- Ga-Zn-O in the amorphous phase (Ga:Zn at. ratio 1:2), O atom (bonded to 1 Ga and 3 Zn; 2.54 Å from the defect) at an O vacancy with one H 3.8 Å away (charge -1; as H on metal; the missing O was bonded to 2 Ga and 1 Zn; the metals nearest to the vacant site are Zn at 1.7 Å, Ga at 1.8 Å, Zn at 2.1 Å, Zn at 2.4 Å and Zn at 2.8 Å): HSE06 on r2SCAN geometries (remark: such values missed their lab check; a learned potential made the glass; metals trap two of the electrons, and in HSE06 such forms are almost never as stable as charge +1) ¹⁷O quadrupolar coupling constant C_Q -2.90 MHz
- H2O adsorbed on Ru(0001) already carrying 5.9 C2H5 adsorbates per square nanometre, supercell area of 1.02 nm²: rev-vdW-DF2 net Bader charge of the adsorbate -0.02 e, work function change upon adsorption, ΔΦ 0.06 eV, wavenumber of the stiffest harmonic adsorbate mode 3747 cm^-1